{"compound": "interstitial lithium near the interface between amorphous Al2O3 and the underlying amorphous InGaZn4O7", "system": "1.3 Å into the amorphous Al2O3 from interface 1, bonded to 4 O at charge +1", "method": "HISS", "remark": "one site in one model; shallow levels aren't counted", "Fermi-level-independent charge state in the band gap of amorphous InGaZn4O7 [e]": 1}
{"compound": "nitrogen substituting for oxygen near the interface of amorphous HfO2 on amorphous InGaZn4O7", "system": "4-coordinated site (all Hf) in amorphous HfO2, 5.5 Å away from interface 2", "method": "r²SCAN", "remark": "one site in one model; shallow levels aren't counted; includes a wider rearrangement of the stack; a more oxidized form may be more stable", "Fermi-level-independent charge state in the band gap of amorphous InGaZn4O7 [e]": 5}